Computed values

| Compound | Symmetry | Functional | Remark | ΔH_mix relative to FrAgSnF6 (P312) and FrAgSnCl6 (P312) [meV/atom] |
|---|---|---|---|---|
| FrAgSnCl4F2 | C2 | PET-MAD-S 1.6+D3(BJ) (machine-learned potential) | doubtful: the cell and its end members may not have kept one structure | -33.77 |